Calculated properties

AgTiZr2 (space group P4/mmm) / PBEsol / crystal density: 7.244 g/cm3 / mean nearest-neighbor separation: 2.980 angstrom / unit-cell parameter a: 3.064 angstrom / length of lattice vector c: 8.258 angstrom / average nearest-neighbor distance at the 12-coordinate Ag site: 3.033 angstrom
Zr2CaSeO8 (space group Cmmm), on the lattice of CaZr2TeO8 / HISS (remark: without LO-TO splitting) / highest phonon wavenumber at q = 0 (without LO–TO splitting): 774 1/cm
AlSbO4 (space group I-4) / PBEsol / Voigt–Reuss–Hill shear modulus: 11.98 GPa / Young's modulus (Voigt–Reuss–Hill average): 29.22 GPa / second-order elastic constant C11: 42.81 GPa / second-order elastic constant C12: -6.58 GPa / second-order elastic constant C13: 13.35 GPa
Pb4O2F2IBr (space group Cmm2) / r2SCAN / mean atomic volume: 23.2 Å³ per atom
hcp cadmium / PET-OMat-S (machine-learned potential) (remark: doubtful: it relaxed to a cell whose proportions differ from the given one's by over 8%) / lowest zone-center optical phonon frequency (negative if imaginary): 35.00 1/cm
NbMo2Si6 (space group C222), +2% biaxial strain in the (001) plane / PBEsol / lowest zone-center optical phonon frequency (negative if imaginary): 173.6 1/cm
ZnCdMgS3 (space group R3m) / HSE06 / theoretical energy band gap: 2.89 eV
CaTiF6 (space group Fm-3m), +1% uniaxial strain along [110] / r2SCAN / theoretical direct band gap: 5.381 eV
Zn3Hg2STe4 (space group R3m) / PBEsol / mean atomic volume: 28.6 Å³ per atom
CdI2-type SiS2 (space group P-3m1) / LDA / theoretical energy band gap: 1.20 eV
NiBa3O4 (space group R-3c), -2.4% uniaxial strain along [11-20] / r2SCAN / largest single-site spin moment (m_max): 1.367 μ_B / total energy per atom referenced to zero strain: 3.869 meV per atom / axial stress under uniaxial loading (tensile positive): -2.882 GPa
ZnCdCaS3 (space group Cm) / r2SCAN / average nearest-neighbor distance at the 4-coordinate Ca site: 2.702 angstrom
zinc-blende magnesium selenide (space group F-43m), -1.6% biaxial strain in the (001) plane / PET-OMat-S+D3(BJ) (machine-learned potential) / total energy per atom referenced to zero strain: 1.687 meV per atom / average in-plane normal stress (+ tensile, − compressive): -0.673 GPa
A15 trichromium silicide, -3% biaxial strain in the (111) plane / PBEsol / electronic density of states near the Fermi level (within about 0.2 eV): 0.632 states/eV per atom / total energy per atom referenced to zero strain: 34.93 meV per atom / average in-plane normal stress (+ tensile, − compressive): -17.60 GPa
ScPtAs (space group F-43m) / MACE-MPA-0 (machine-learned potential) / ΔE_f: -1.07 eV per atom
Mo3HfN4 (space group Pm-3m) / HSE06 / theoretical energy band gap: 0.00 eV